Calculated properties

At the PBEsol level, P diffusion along the coincidence interface of Mo(001) with TiN(001) (8:9 lattice match, 45° rotation, strains of -0.7% and -0.7% in TiN) (remark: the same calculation in r2SCAN missed its lab check; an idealized interface) shows an energy barrier for migration along [010] of the pair formed by P on a Mo site and a Mo vacancy of 2.50 eV, an energy barrier for migration along [-100] of the pair formed by P on a Mo site and a Mo vacancy of 2.50 eV, an Em(P_i) along [010], interstitial or interstitialcy of 2.31 eV and an Em(P_i) along [-100], interstitial or interstitialcy of 2.31 eV.